Calculated properties

Formula; Space group; Method; Result
Ta2Nb2In; C2/m; DFT-r2SCAN; "5d orbital population per Ta atom (occupied states) 3.9; band center ε_5d − E_F of occupied Ta states -1.96 eV; 4d orbital population per Nb atom (occupied states) 4.3; band center ε_4d − E_F of occupied Nb states -1.77 eV; 5s orbital population per In atom (occupied states) 1.0; band center ε_5s − E_F of occupied In states -6.52 eV"
GdBi3O4Br4; P4mm; r²SCAN+rVV10; "6p orbital population per Bi atom (occupied states) 1.4; occupied Bi 6p band centre relative to the VBM -3.61 eV; 2p orbital population per O atom (occupied states) 4.9; occupied O 2p band centre relative to the VBM -2.78 eV; 4p orbital population per Br atom (occupied states) 5.4; occupied Br 4p band centre relative to the VBM -1.55 eV"
Al6La4O15; C2/c, no. 15; DFT-r2SCAN; "2p orbital population per O atom (occupied states) 5.0; occupied O 2p band centre relative to the VBM -1.73 eV"
Sn3GaRh2Ca2; Cm, no. 8; DFT-r2SCAN; "4d orbital population per Rh atom (occupied states) 8.6; band center ε_4d − E_F of occupied Rh states -2.43 eV; 4s orbital population per Ga atom (occupied states) 1.3; band center ε_4s − E_F of occupied Ga states -6.37 eV; 4p orbital population per Ga atom (occupied states) 2.3; band center ε_4p − E_F of occupied Ga states -2.79 eV"
C3H8ClNO2; P21/c, no. 14; r²SCAN+rVV10; "2p orbital population per N atom (occupied states) 3.9; occupied N 2p band centre relative to the VBM -7.17 eV; 3p orbital population per Cl atom (occupied states) 5.7; occupied Cl 3p band centre relative to the VBM -0.44 eV"
BiCaO3; C2/m, no. 12; DFT-r2SCAN; "6s orbital population per Bi atom (occupied states) 1.4; occupied Bi 6s band centre relative to the VBM -8.89 eV; 6p orbital population per Bi atom (occupied states) 1.2; occupied Bi 6p band centre relative to the VBM -4.59 eV; 2p orbital population per O atom (occupied states) 5.1; occupied O 2p band centre relative to the VBM -2.86 eV"
Li2Ni3P4O14; P21/c, no. 14; r²SCAN+U; "3d orbital population per Ni atom (occupied states) 8.2; occupied Ni 3d band centre relative to the VBM -2.30 eV; 3p orbital population per P atom (occupied states) 1.1; occupied P 3p band centre relative to the VBM -5.57 eV; 2p orbital population per O atom (occupied states) 5.1; occupied O 2p band centre relative to the VBM -3.21 eV"
Pt2BaSi4; I4/mmm, no. 139; DFT-r2SCAN; "5p orbital population per Ba atom (occupied states) 6.0; band center ε_5p − E_F of occupied Ba states -13.53 eV; 5d orbital population per Pt atom (occupied states) 9.0; band center ε_5d − E_F of occupied Pt states -4.18 eV; 3p orbital population per Si atom (occupied states) 2.9; band center ε_3p − E_F of occupied Si states -3.63 eV"
GaZnIrCa; Cmc21, no. 36; DFT-r2SCAN; "4p orbital population per Ga atom (occupied states) 2.7; band center ε_4p − E_F of occupied Ga states -3.05 eV"
C6H4BClF3NO2; C2/c, no. 15; r²SCAN+rVV10; "2p orbital population per C atom (occupied states) 2.5; occupied C 2p band centre relative to the VBM -4.83 eV; 1s orbital population per H atom (occupied states) 0.5; occupied H 1s band centre relative to the VBM -5.80 eV; 2p orbital population per B atom (occupied states) 1.3; occupied B 2p band centre relative to the VBM -4.35 eV"
Cu2Mn2Sr3As4; P-3m1, no. 164; DFT-r2SCAN; "3d orbital population per Mn atom (occupied states) 5.5; occupied Mn 3d band centre relative to the VBM -3.81 eV; 3d orbital population per Cu atom (occupied states) 9.8; occupied Cu 3d band centre relative to the VBM -3.25 eV; 4s orbital population per As atom (occupied states) 1.7; occupied As 4s band centre relative to the VBM -11.32 eV"
C26H28Cl2CuN4Se4; P-1, no. 2; r²SCAN+rVV10; "2p orbital population per N atom (occupied states) 3.6; occupied N 2p band centre relative to the VBM -4.98 eV; 1s orbital population per H atom (occupied states) 0.7; occupied H 1s band centre relative to the VBM -6.24 eV; 3d orbital population per Cu atom (occupied states) 9.3; occupied Cu 3d band centre relative to the VBM -2.42 eV"
Ga9Ru2Y3; Immm, no. 71; DFT-r2SCAN; "4d orbital population per Y atom (occupied states) 2.1; band center ε_4d − E_F of occupied Y states -2.56 eV; 4d orbital population per Ru atom (occupied states) 7.5; band center ε_4d − E_F of occupied Ru states -2.08 eV; 4s orbital population per Ga atom (occupied states) 1.0; band center ε_4s − E_F of occupied Ga states -7.14 eV"
NpTl3Br6; P21/c, no. 14; r²SCAN+U; "4p orbital population per Br atom (occupied states) 5.4; occupied Br 4p band centre relative to the VBM -2.42 eV"
C20H42S2; P-1, no. 2; r²SCAN+rVV10; "2p orbital population per C atom (occupied states) 3.2; 1s orbital population per H atom (occupied states) 0.7; occupied H 1s band centre relative to the VBM -4.96 eV; 3p orbital population per S atom (occupied states) 4.4; occupied S 3p band centre relative to the VBM -2.49 eV"
AlAu3La; P63/mmc, no. 194; DFT-r2SCAN; "3p orbital population per Al atom (occupied states) 2.4; band center ε_3p − E_F of occupied Al states -4.07 eV"
BaSrZnAl; R3m; r²SCAN+rVV10; "5p orbital population per Ba atom (occupied states) 6.0; band center ε_5p − E_F of occupied Ba states -14.31 eV; 3d orbital population per Zn atom (occupied states) 10; band center ε_3d − E_F of occupied Zn states -7.29 eV; 3p orbital population per Al atom (occupied states) 3.5; band center ε_3p − E_F of occupied Al states -1.50 eV"
HgNaCsSe; P4/nmm, no. 129; r²SCAN+rVV10; "5p orbital population per Cs atom (occupied states) 6.0; occupied Cs 5p band centre relative to the VBM -8.39 eV; 5d orbital population per Hg atom (occupied states) 10; occupied Hg 5d band centre relative to the VBM -6.98 eV; 4p orbital population per Se atom (occupied states) 5.4; occupied Se 4p band centre relative to the VBM -0.60 eV"
MnRb2S3; Cmce, no. 64; r²SCAN+rVV10; "4p orbital population per Rb atom (occupied states) 6.0; occupied Rb 4p band centre relative to the VBM -10.34 eV; 3d orbital population per Mn atom (occupied states) 5.4; occupied Mn 3d band centre relative to the VBM -2.96 eV; 3p orbital population per S atom (occupied states) 4.9; occupied S 3p band centre relative to the VBM -2.08 eV"
Pu2Br3F; C2/m, no. 12; r²SCAN+U; "2p orbital population per F atom (occupied states) 5.5; occupied F 2p band centre relative to the VBM -8.10 eV"
Ag4Sc3La; P4/mmm, no. 123; DFT-r2SCAN; "4d orbital population per Ag atom (occupied states) 9.7; band center ε_4d − E_F of occupied Ag states -5.26 eV"
SbTeSe3; P21/m, no. 11; r²SCAN+rVV10; "5s orbital population per Sb atom (occupied states) 1.8; band center ε_5s − E_F of occupied Sb states -9.03 eV; 5p orbital population per Sb atom (occupied states) 2.5; 5s orbital population per Te atom (occupied states) 1.9; band center ε_5s − E_F of occupied Te states -11.58 eV; 5p orbital population per Te atom (occupied states) 3.6"
Ti3Pb4TeO13; R3m, no. 160; DFT-r2SCAN; "5s orbital population per Te atom (occupied states) 0.7; occupied Te 5s band centre relative to the VBM -10.16 eV; 5p orbital population per Te atom (occupied states) 1.2; occupied Te 5p band centre relative to the VBM -6.19 eV; 2p orbital population per O atom (occupied states) 4.9; occupied O 2p band centre relative to the VBM -2.58 eV"
NiHfScSi2; C2/m, no. 12; DFT-r2SCAN; "3d orbital population per Sc atom (occupied states) 2.0; band center ε_3d − E_F of occupied Sc states -2.26 eV; 5d orbital population per Hf atom (occupied states) 3.2; band center ε_5d − E_F of occupied Hf states -2.14 eV; 3d orbital population per Ni atom (occupied states) 8.9; band center ε_3d − E_F of occupied Ni states -2.40 eV"